Computed values

[HSE06] trigonal Mg2Zn6S5Se3 (P3m1), Cu_Zn defect (site 3 of 6), 1 in every 18 substituted: theoretical widest gap in the density of states around EF = 2.425 eV, theoretical E_LUMO − E_HOMO = 0.000 eV
[HSE06] rhombohedral Hg2Zn3Se4Te (R3m): theoretical widest gap in the density of states around EF = 0.651 eV, theoretical E_LUMO − E_HOMO = 0.651 eV
[r²SCAN] (110) tetragonal VIr3In2 surface (P4/mmm), film thickness 8.2 Å: theoretical Eg = 0.00 eV
[PBEsol] (110) monoclinic BaCoTaO5 surface (C2/c), film thickness 10.6 Å: workfunction = 4.03 eV